First-principles data

We ran HSE06 hybrid DFT on Ge3 Si1 Sn2 (space group Cm, no. 8) and found that its theoretical min. direct gap is 0.388 eV, its Hill shear modulus is 44.48 GPa, its Young's modulus (Voigt–Reuss–Hill average) is 108.2 GPa, its Poisson's ratio (Hill) is 0.216, its empirically estimated Vickers hardness is 6.716 GPa and its longitudinal sound velocity vl (polycrystalline) is 4.893 km s⁻¹.

When C5 Si3 Ta2 (space group P3m1, no. 156) (uniaxially strained by -2.25% along [0001]) is calculated with DFT (PBEsol), the softest optical mode frequency at q = 0 (negative if unstable) is 59.90 1/cm.

When ZrMoC (space group P31m) (on the lattice of TiMoC) is calculated with HSE06 hybrid DFT, the theoretical band-gap energy is 0.00 eV.

We ran DFT (PBEsol) on Co4 Ir1 Rh5 (space group Cmmm, no. 65) (remark: not the ground state) and found that its magnetization M is 0.58 Bohr magnetons per atom.

When Ga2AsSb (space group Pmm2) is calculated with DFT-LDA, the formation energy from the elements is -0.21 eV atom⁻¹.

We ran optB88-vdW on Au2Al (space group P-62m) and found that its formation energy from the elements is -0.27 eV atom⁻¹. As measured, Au2Al (γ) has a formation enthalpy of -104.7 kJ/mol.

We ran HISS on Al6 Lu2 Pd1 (space group P-3m1, no. 164) and found that its density of electronic states g(E) within roughly 0.2 eV on either side of the Fermi level is 0.355 states/eV per atom.

We ran PBEsol+SOC on CrAu2Pd (space group P4/mmm) and found that its magnetization M is 1.02 Bohr magnetons per atom.

We ran PET-OMat-S (machine-learned potential) on Pb1 S2 Zn1 (space group R-3m, no. 166) and found that its bulk elastic modulus is 63 GPa.

We ran DFT-LDA on K2ZnO2 (space group I4/mmm) and found that its formation energy from the elements is -1.53 eV atom⁻¹.

We ran vdW-DF-cx on Al1 B4 N5 (space group I-4m2, no. 119) (at 5 GPa) and found that its theoretical band-gap energy is 3.26 eV.

We ran PET-OMat-S (machine-learned potential) on Ca1 Pb2 S2 Se1 Sr1 Te1 (space group Pm, no. 6) and found that its V/N is 29.7 A^3/atom.